First-principles data

Task: estimate the r2SCAN result for ordered Mg$_{0.5}$Zn$_{0.5}$S (P$\bar{4}$m2, #115).
Answer: energy of mixing from ZnS and MgS in the F-43m structure 14.11 meV/atom